* amorphous SiO2 with 4.1 OH per nm², reaction O-H* + Ru(EtCp)(dmpd) → O-Ru(EtCp)* + Hdmpd (Ru(EtCp)(dmpd) = (2,4-dimethylpentadienyl)(ethylcyclopentadienyl)ruthenium) at a full inhibitor layer of (dimethylamino)trimethylsilane (bound by SiMe3(NMe2) + H* → SiC3H9* + C2H7N; 2.8 per nm²), less one molecule per cell,, 1.45 nm² cell: r2SCAN+rVV10 (remark: one patch of a glass that a learned potential made; the slab has a lower form) dTS(H–C), reacting atoms 1.49 angstrom, dTS(Ru–O), reacting atoms 2.24 angstrom, dTS(O–H), reacting atoms 1.15 angstrom, reacting Ru-C distance at the transition state, shortest of 5 2.15 angstrom, transition-state Ru···C separation, maximum of 5 reacting pairs 3.47 angstrom